Computed values

| Crystal | Space group | System | Method | Result |
|---|---|---|---|---|
| tetragonal Ni3Pt2CoSi6 | P4mm, tetragonal | under uniaxial strain of +0.5% in the [110] direction | MACE-MPA-0 (machine-learned potential) | E_strained − E_unstrained 0.221 meV per atom; uniaxial stress σ (positive in tension) 1.124 GPa |
| triclinic Ge6TeSe3S2 | P1, triclinic | (001) in-plane biaxial strain of -1% | PBEsol | E_strained − E_unstrained 1.832 meV per atom; average in-plane normal stress (+ tensile, − compressive) -1.245 GPa |
| monteponite (cadmium oxide) | - | under uniaxial strain of -3% in the [001] direction | HSE06 | E_strained − E_unstrained 5.699 meV per atom; uniaxial stress σ (positive in tension) -4.777 GPa |
| trigonal barium zincate | P3121, trigonal | (10-10) in-plane biaxial strain of -1.6% | PBEsol | E_strained − E_unstrained 3.523 meV per atom; average in-plane normal stress (+ tensile, − compressive) -2.051 GPa |
| trigonal ZnCd2S2Te | P3m1, trigonal | uniaxial strain ∥ [1-100]: +1.5%, transverse dimensions constant | LDA | E_strained − E_unstrained 1.547 meV per atom; uniaxial stress σ (positive in tension) 1.352 GPa |
| Zr3InN | Pm-3m | -1% uniaxial strain along [001] | PET-OMat-S (machine-learned potential) | E_strained − E_unstrained 0.386 meV per atom; uniaxial stress σ (positive in tension) -0.702 GPa |
| monoclinic RbSeO2F | P21/m, monoclinic | (001) in-plane biaxial strain of +1.6%, no out-of-plane cell relaxation | r2SCAN | E_strained − E_unstrained 1.001 meV per atom; average in-plane normal stress (+ tensile, − compressive) 0.794 GPa |
| cubic Co7Mn | Fm-3m, cubic | (110) in-plane biaxial strain of -0.5% | SevenNet-l3i5 (machine-learned potential) | E_strained − E_unstrained 0.591 meV per atom; average in-plane normal stress (+ tensile, − compressive) -1.873 GPa |